Q: What does rev-vdW-DF2 give for the band of the rock of CH3 bonded to Si (the highest in wavenumber of 3 such; 2 modes per cell) at the reacting site after the step O-H* + SiMe3(OMe) → O-SiMe2(OMe)* + CH4 on Q³ α-cristobalite SiO2(101) surface (4.9 SiOH nm⁻²) (A_cell = 1.6 nm²) (remark: not checked against measurements; the product may have lower forms)?
A: The infrared band strength per cell for out-of-plane polarisation is 21 km/mol.

Q: What does DFT-PBEsol give for the band of the bend of SiH bonded to three Si (the higher in wavenumber of 2 such; one mode per cell) at the reacting site after the step Si2H5* → SiH* + SiH4(g) (at two bonded surface atoms (Si-Si2H5 and Si-H)) on Si(110) slab with H atoms on the remaining surface sites (A_cell = 1.3 nm²) (remark: not checked against measurements; the product may have lower forms)?
A: The infrared band strength per cell for out-of-plane polarisation is 0.2 km/mol.

Task: estimate the rev-vdW-DF2 result for the band of the Si-H stretch of SiH2 bonded to N and O (the lower in wavenumber of 2 such; one mode per cell) at the reacting site before the step O-SiH2(NHtBu)* + H2O → O-SiH2(OH)* + tBuNH2 (earlier: SiH2(NHtBu)2 binds at O-H and loses NHtBu as tBuNH2) on amorphous InGaZnO4 with 6.9 OH per nm² (1.2 nm² cell) (remark: not checked against measurements; one small patch, and a learned potential made the glass).
Answer: infrared band strength per cell for out-of-plane polarisation 26 km/mol

Q: What does r2SCAN+rVV10 give for the band of the antisymmetric C-H stretch of CH2 bonded to C and Ir (one mode per cell) at the reacting site after the step Ru(EtCp)2 → C14H17Ru* + H* (Ru(EtCp)2 dissociates at a C-H bond of an ethyl's CH3) on clean (111) surface of iridium (A_cell = 1.0 nm²) (remark: not checked against measurements; the product may have lower forms)?
A: The infrared band strength per cell for out-of-plane polarisation is 0.7 km/mol.

Q: What does r2SCAN+rVV10 give for the band of the rock of CH3 bonded to N (mixed with the antisymmetric N-C stretch of CH3 bonded to N; the 2nd highest in wavenumber of 3 such; 6 modes per cell) at the reacting site after the step Ti(NMe2)4 → Ti(NMe2)3* + NMe2* on clean (0001) surface of ruthenium (A_cell = 1.0 nm²) (remark: not checked against measurements; the product may have lower forms)?
A: The infrared band strength per cell for out-of-plane polarisation is 1.3 km/mol.

Task: estimate the DFT-PBEsol result for the band of the O-H stretch of OH bonded to Hf and two Zr (one mode per cell) at the reacting site before the step O-HfCl3* + H2O → O-HfCl2(OH)* + HCl (earlier: HfCl4 binds at O-H and loses Cl as HCl) on hydroxylated monoclinic ZrO2(-111), with 4.5 bridging OH per nm² (1.3 nm² cell) (remark: not checked against measurements).
Answer: infrared band strength per cell for out-of-plane polarisation 10 km/mol

Q: What does r2SCAN+rVV10 give for the band of the bend of GaH bonded to three N (mixed with the antisymmetric Ga-N stretch of NH bonded to three Ga; skeletal bend at NH bonded to three Ga; one mode per cell) at the reacting site before the step H* + H* → H2(g) (at two bonded surface atoms (Ga-H and N-H)) on otherwise clean GaN(10-10) (A_cell = 1.3 nm²) (remark: not checked against measurements)?
A: The infrared band strength per cell for out-of-plane polarisation is 5.9 km/mol.

Task: estimate the rev-vdW-DF2 result for the band of the skeletal bend at Mo bonded to four F and three O (mixed with the Mo-F stretch of F bonded to Hf and Mo; skeletal bend at Hf bonded to two F and six O; one mode per cell) at the reacting site after the step O-MoF5* + H2O → O-MoF4(OH)* + HF (earlier: MoF6 binds at O-H and loses F as HF) on OH-covered monoclinic HfO2(-111) (2.3 terminal OH nm⁻², 2.3 bridging OH nm⁻²) (A_cell = 1.3 nm²) (remark: not checked against measurements; other bonds also changed, which the equation doesn't show; the product may have lower forms; less sure, as it couples to atoms that were held).
Answer: infrared band strength per cell for out-of-plane polarisation 0.8 km/mol

Q: What does rev-vdW-DF2 give for the band of the C-H stretch of CH2 bonded to C and N (the higher in wavenumber of 2 such; one mode per cell) at the reacting site before the step N-Hf(NH2)(NEtMe)2* + NH3 → N-Hf(NH2)2(NEtMe)* + HNEtMe (earlier: Hf(NEtMe)4 binds at N-H and loses NEtMe as HNEtMe, then NH3 replaces the grafted group's NEtMe with NH2, releasing HNEtMe) on NH2/NH-terminated β-Si3N4(0001) (6.0 NH2 nm⁻², 6.0 NH nm⁻²) (A_cell = 1.5 nm²) (remark: not checked against measurements)?
A: The infrared band strength per cell for out-of-plane polarisation is 7.1 km/mol.